SnCSi6 (No. 8) by DFT-r2SCAN -> mean interatomic distance between tin and its 4 nearest neighbouring atoms 2.505 angstrom, mean interatomic distance between carbon and its 4 nearest neighbouring atoms 2.043 angstrom
AlSn3C3N (No. 6) by DFT-HSE06 -> mean interatomic distance between tin and its 4 nearest neighbouring atoms 2.145 angstrom
ordered Sn0.2Ge0.7Si0.1 (No. 8) by DFT-r2SCAN -> mean interatomic distance between tin and its 4 nearest neighbouring atoms 2.620 angstrom
ordered Sn0.5Ge0.5S2 (No. 7) by DFT-r2SCAN -> mean interatomic distance between tin and its 4 nearest neighbouring atoms 2.420 angstrom, mean interatomic distance between germanium and its 4 nearest neighbouring atoms 2.222 angstrom
Be2Sn2PAs3 (No. 5) by DFT-HSE06 -> mean interatomic distance between tin and its 4 nearest neighbouring atoms 2.586 angstrom
SnSi3 (P2/m) by DFT-r2SCAN -> mean interatomic distance between tin and its 4 nearest neighbouring atoms 2.596 angstrom
Pt4SnSi3S4 (No. 1) by DFT-r2SCAN -> mean interatomic distance between tin and its 4 nearest neighbouring atoms 2.527 angstrom
Zn4SnGe3N8 (No. 1) by DFT-HSE06 -> mean interatomic distance between tin and its 4 nearest neighbouring atoms 2.036 angstrom
Sr2SnSiO6 (No. 4) by DFT-r2SCAN -> mean interatomic distance between tin and its 4 nearest neighbouring atoms 1.987 angstrom
Sn3SiO8 (C2) by DFT-PBEsol -> mean interatomic distance between tin and its 4 nearest neighbouring atoms 1.946 angstrom, mean interatomic distance between silicon and its 4 nearest neighbouring atoms 1.635 angstrom
ordered Ge0.25Sn0.625Si0.125 (No. 35) by DFT-r2SCAN -> mean interatomic distance between tin and its 4 nearest neighbouring atoms 2.748 angstrom
Sn3GeRuP4 (No. 1) by DFT-HSE06 -> mean interatomic distance between tin and its 4 nearest neighbouring atoms 2.557 angstrom
ordered Sn0.125Si0.375Ge0.5 (No. 6) by DFT-r2SCAN -> mean interatomic distance between tin and its 4 nearest neighbouring atoms 2.575 angstrom, mean interatomic distance between silicon and its 4 nearest neighbouring atoms 2.440 angstrom